First-principles data

With DFT-r2SCAN, we obtain for Y₂Be₂GeO₇ (#113) an isochoric specific heat at 298 K of 0.533 J/(g K). With r2SCAN+U, we obtain for SrV2O5 (Pmmn) an isochoric specific heat at 298 K of 0.551 J/(g K). With r2SCAN+rVV10, we obtain for CdSnAsP (#24) an isochoric specific heat at 298 K of 0.275 J/(g K). With r2SCAN+rVV10, we obtain for Co(CH₄N₂S)₂(SCN)₂ (#2) an isochoric specific heat at 298 K of 0.932 J/(g K). Calculations on Pb₂CdI₆ (#162) with r2SCAN+rVV10 yield an isochoric specific heat at 298 K of 0.172 J/(g K). With DFT-r2SCAN, we obtain for Cu(BF₄)F (#15) an isochoric specific heat at 298 K of 0.741 J/(g K). Calculations on ordered Sr₀.₅Ca₀.₅TiGeO₅ (#4) with DFT-r2SCAN yield an isochoric specific heat at 298 K of 0.565 J/(g K). Calculations on Pb₂(C₂O₄)Cl₂ (#12) with DFT-r2SCAN yield an isochoric specific heat at 298 K of 0.318 J/(g K). Calculations on rubidium hexafluorozirconate (#164) with DFT-r2SCAN yield an isochoric specific heat at 298 K of 0.529 J/(g K). With DFT-r2SCAN, we obtain for GdOCl (P4/nmm) an isochoric specific heat at 298 K of 0.312 J/(g K). With DFT-r2SCAN, we obtain for Er2CuB4O10 (P21/c) an isochoric specific heat at 298 K of 0.415 J/(g K). With r2SCAN+U+rVV10, we obtain for LiAgMnI₄ (#82) an isochoric specific heat at 298 K of 0.248 J/(g K).